DFT results

Within PBE, spinel FeCr2S4 (Fd-3m) (remark: not the ground state; doubtful) is found to have a near-Fermi-level density of states (DOS, window half-width ≈ 0.4 eV) of 0.647 states/eV per atom and a spin polarisation in the vicinity of the Fermi level of -39.65 %.